DFT results

Compound	System	Theory	Remark	Result
monoclinic gallia	H atom occupying an O lattice site, threefold (two tetrahedral Ga neighbors) O site, charge +1, no free-carrier scattering, 1e20 defects/cm³	HSE06 (partly with r2SCAN force constants) + T-matrix and Boltzmann transport	the same calculation in r2SCAN missed its lab check on dopants that give free carriers	mean rate of pure mass-difference scattering of phonons by defects at 1.5 THz 0.016 ns⁻¹; mean rate of pure mass-difference scattering of phonons by defects at 2 THz 0.055 ns⁻¹; mean rate of pure mass-difference scattering of phonons by defects at 3 THz 0.21 ns⁻¹; mean rate of pure mass-difference scattering of phonons by defects at 4 THz 0.75 ns⁻¹; mean rate of pure mass-difference scattering of phonons by defects at 6 THz 3.0 ns⁻¹
single adatom of Co on the Ta(110) substrate capped with one pseudomorphic W layer	-	GGA-PBEsol	the same calculation in r2SCAN+rVV10 missed its lab check on metal adatoms; the added element's arrangement is assumed	atomic adsorption energy with respect to the isolated atom (negative means binding) -5.285 eV
a-Al2O3 with a surface OH coverage of 7.2 per nm²	reaction O-H* + AlMe2(OiPr) → O-AlMe(OiPr)* + CH4 (AlMe2(OiPr) = isopropoxodimethylaluminium) at a full inhibitor layer of (dimethylamino)trimethylsilane (bound by SiMe3(NMe2) + H* → SiC3H9* + C2H7N; 2.7 per nm²), 1.11 nm² cell, gas at 10 Pa	transition-state theory on rev-vdW-DF2//r2SCAN+rVV10	not checked against measurements; one patch of a glass that a learned potential made; the slab has a lower form; with estimated vibrations	common logarithm of the forward reaction rate coefficient (per second, from the adsorbed state) at 250 °C 1.3
[WF7(OH)]²⁻(aq)	dodecahedral, singlet	B3LYP-D4/C-PCM with 12 explicit outer waters	-	mean W–F bond distance 1.990 Å; d_avg(W–OH) 1.894 Å; number of hydrogen bonds accepted from the solute by outer-shell water molecules 1; count of accepted hydrogen bonds from outer-sphere water 7